* Ag2HgGeSe4(110) slab (I-4): RPBE (remark: relaxed again to a volume 10% larger than its try's) adsorption energy of H by RPBE 0.51 eV
* Rb2GeTe3O12 (R-3m), Rb vacancy: r2SCAN, against HSE06's band edges defect's acceptor level, above the valence-band top 0.90 eV, defect's deepest level, from the nearer band edge 0.90 eV
* BaYAgSe3 (Cmcm): r2SCAN+rVV10 theoretical least direct gap 1.92 eV
* Ir7In (Fm-3m): DFT (r2SCAN) formation energy 0.0 eV per atom
* Sc3GeSe2 (C2/m): r2SCAN+rVV10 density 4.94 g/cm³, energy above competing phases -19 meV/atom, cohesive energy 5.31 eV/atom, states at Fermi level 0.31 per eV per atom
* MnAlSi (I4mm): the study of doping limits (r2SCAN, against HSE06's band edges) n-type doping limit below the conduction-band bottom 0.693 eV, p-type doping limit above the valence-band top 0.71 eV
* Sc5Ge2Se2 (Cmce): r2SCAN+rVV10 density 4.98 g/cm³, energy above competing phases 72 meV/atom, cohesive energy 5.15 eV/atom, states at Fermi level 0.61 per eV per atom
* Pb3SnTe4 (Pm-3m): hybrid DFT (HSE06) theoretical band gap 0.4 eV
* CaAu2Si(201) slab (Pnma): DFT (r2SCAN) surface energy 0.8 J/m²
* GdFe2SiC(001) slab (Cmcm): DFT (r2SCAN) surface energy 2.4 J/m²
* Sr4Hg3Sb(101) slab (I4/mmm): DFT (r2SCAN) work function 2.7 eV
* HoMnO4(100) slab (I41/amd): band alignment (HSE06, as a correction to r2SCAN+rVV10) (remark: 4f levels left out) limiting barrier from silicon by HSE06 -0.47 eV, barrier for holes from silicon by HSE06 at the most stable face 2.44 eV, barrier for electrons from silicon by HSE06 at the most stable face -0.47 eV
* ZrTi4N (C2/c), dilute Cr impurity: DFT (r2SCAN) heat of solution of Cr 0.49 eV, heat of solution of Cr at saturation 0.49 eV, change of volume by one atom of Cr -6.3 Å³
* CdZnSn2As4 (I-4), antimony atom occupying a zinc lattice site (Sb_Zn): a hydrogen-like model (on r2SCAN's band mass) (remark: a hydrogen-like estimate) defect's donor level by HSE06, below the conduction-band bottom 0.00 eV
* Ti3Ga2N (P4132), chlorine interstitial (Cl_i): DFT (r2SCAN) change of the cell's net moment with one Cl atom added 0.00 μB
* Hg4CdTeSe4 (I-4m2): r2SCAN+rVV10 volume 30 Å³ per atom
* chalcopyrite ZnSnP2: DFT (r2SCAN) formation energy -0.3 eV per atom; vs measured: formation enthalpy -86.6 kJ/mol
* Ti3NbO8 (P2/m): DFT (r2SCAN) theoretical band gap 0.0 eV
* CoAs2O6 (P-31m): HSE06 (on a learned potential's structures, which DFT didn't relax again where its forces were small, with any size correction from that potential's own relaxations, and in HSE06's lattice) migration barrier for interstitial Cu along the easiest path, by HSE06 0.183 eV
* Y8ZnSc18N27 (P3m1): r2SCANh theoretical band gap 0.0 eV
* Sc4PtGe3 (Pmm2), (001) surface: DFT (r2SCAN) surface energy 1.0 J/m²
* KBaVO4(101) slab (Pnma): DFT (r2SCAN) ionization energy 5.4 eV
* beta'-Mo9O26: r2SCAN+U density 4.24 g/cm³, energy above competing phases -1 meV/atom
* Y2Ru2O7(110) slab (Fd-3m): DFT (r2SCAN) work function 4.3 eV